Calculated properties

formula & case & method & remark & EB of occupied level 13 (numbered from the HOMO, degenerate levels grouped) [eV] & EB of occupied level 14 (numbered from the HOMO, degenerate levels grouped) [eV] & EB of occupied level 15 (numbered from the HOMO, degenerate levels grouped) [eV] & EB of occupied level 16 (numbered from the HOMO, degenerate levels grouped) [eV] & EB of occupied level 17 (numbered from the HOMO, degenerate levels grouped) [eV] & EB of occupied level 18 (numbered from the HOMO, degenerate levels grouped) [eV] \\
\hline
gaseous Hf(NMe2)2(OMe) & name: bis(dimethylamido)(methoxo)hafnium & G0W0@ωB97X-D3(BJ)//ωB97X-D3(BJ) & not checked against measurements & 15.3 & 15.4 & 16.0 & 19.8 & 21.8 & 22.7 \\